LDA predicts that Sc6CrIr5 (Immm) has a density of states within about 0.4 eV of the Fermi level of 0.567 states/eV per atom, a spin polarisation near the Fermi level of -36.18 % and a largest spin moment on one atom of 2.813 μB.

MN12-SX predicts that the cerium nickel silicide CeNiSi (P63/mmc) has a calculated band gap of 0.00 eV.